formula	space group	functional	G [GPa]	tensile modulus [GPa]
Cu16Hg7ReSi8Te24S8	Cm	r2SCAN+rVV10	24	64
orthorhombic S8O	#29	r2SCAN+D4	7	17